DFT results

A C atom (bonded to 3 H and Al) of intact adsorbed AlMeCl2 on hydroxylated m-HfO2(-111) with terminal and bridging OH coverages of 2.3 and 2.3 nm⁻² (adsorbed at a surface density of 0.76 × 10¹⁴ per cm²) was studied in PBEsol ΔSCF on r2SCAN+rVV10 geometries (remark: not checked against measurements; a bond of the surface opens), where its core-level C 1s binding-energy shift (relative to C bonded to 3 H and Al in gaseous AlMeCl2) equals -2.56 eV.